DFT results

compound; symmetry; functional; lowest zone-centre optic mode frequency (negative when imaginary) [cm-1]; direction-averaged optical dielectric constant; directionally averaged long-wavelength refractive index
Na4Zr2Se3S3; Cm; r2SCAN meta-GGA; 50.49; 5.728; 2.393